First-principles data

1. H interstitial near the amorphous SiO<sub>2</sub>/monolayer MoS<sub>2</sub> interface, 0.4 Å on the monolayer MoS<sub>2</sub> side of interface 1, bonded to 1 oxygen at charge +1 but to 1 sulfur at charge -1: HSE06+D3(BJ) (remark: one site in one model; its depth differs with its charge; this method missed its lab check) transition level above valence band of monolayer MoS2 (+1/0) 1.55 eV, transition level below conduction band of monolayer MoS2 (+1/0) 0.57 eV, transition level above valence band of amorphous SiO2 (+1/0) 4.24 eV, transition level below conduction band of amorphous SiO2 (+1/0) 3.23 eV
2. V_O near the interface of amorphous Al<sub>2</sub>O<sub>3</sub> deposited on monolayer MoS<sub>2</sub>, distance to interface 2 = 6.3 Å, in a-Al<sub>2</sub>O<sub>3</sub>, Al coordination number 3: r2SCAN+rVV10 (remark: one site in one model; one charge is only metastable; includes a wider rearrangement of the stack; not converged with the cell's size; an unsure charge correction; a lower structure may be missing; the same calculation in HSE06 missed its lab check) transition level above valence band of monolayer MoS2 (+2/+1) 4.24 eV
3. substitutional S on the O site near the interface of amorphous HfO<sub>2</sub> on monolayer MoS<sub>2</sub>, distance to interface 2 = 1.4 Å, in a-HfO<sub>2</sub>, Hf coordination number 3: TASK (remark: one site in one model; a metastable level in HSE06; a nearby site is lower; a lower state of another sort isn't counted; includes a wider rearrangement of the stack; its depth differs with its charge; the same calculation in HSE06 missed its lab check) transition level above valence band of monolayer MoS2 (+4/+3) 1.22 eV